First-principles data

When a two-atom system of uncharged S and Sn in free space (lowest electronic state found, relative to the separate atoms) is calculated with scalar-relativistic ωB97M-V (remark: not checked against measurements), the interaction energy (2 Å apart) is -4.368 eV.

We ran LAK on r2SCAN geometries on a Zn atom (bonded to 4 O; 3.45 Å from the defect) at an O vacancy (charge 0; the missing O was bonded to 2 In and 1 Ga; nearest metals In at 1.5 Å, In at 1.6 Å, Ga at 2.9 Å, Ga at 3.1 Å and In at 3.4 Å) in In-Ga-Zn oxide (amorphous, 3:1:2 metal atomic ratio) (remark: such values missed their lab check; a learned potential made the glass; it may ionize in a larger cell; includes a lasting rearrangement of the glass) and found that its quadrupole coupling C_Q of ⁶⁷Zn is 25.3 MHz.